1. W2GeSi3 in Amm2, (010) surface, 9.2 Å film: r2SCAN E_vac − E_F 4.34 eV
2. ZrScHg6 in P-6m2, neutral zirconium-on-mercury antisite defect (site 1 of 2), 24-atom supercell: r2SCAN average nearest-neighbor outward relaxation at the defect site -0.020 Å, maximum change in position of a host atom 0.188 Å
3. Ti2CS in P63/mmc, cobalt-on-titanium substitution, sublattice concentration 1/16: r2SCAN lattice parameter a 3.206 Å, c-axis length 11.22 Å, mean dopant–neighbour distance over the 3 closest atoms 2.062 Å, change in cell volume per atom -0.063 %
4. Ir2RuFe6Ni3 in Cmmm: PBEsol (remark: doubtful: the average over energy may be far from the value at the Fermi level itself, and can even change the other way) DOS within ~0.4 eV of E_F 1.304 states/eV per atom, spin polarisation of the electronic states near the Fermi level -9.78 %